{"compound": "restructured a-SiO2 terminated by free OH after adsorption of 2.8 HCl molecules per nm²", "system": "surface unit cell of 1.45 nm²", "method": "r2SCAN+rVV10", "remark": "a rebuilt layer, which a real surface needn't reach; from a provisional projection; one patch of a glass that a learned potential made", "average Cl–Si ICOHP of added Cl bonded to 1 Si [eV]": -8.20, "avg. Cl-Si bond order from ICOBI, added Cl on 1 Si": 0.90}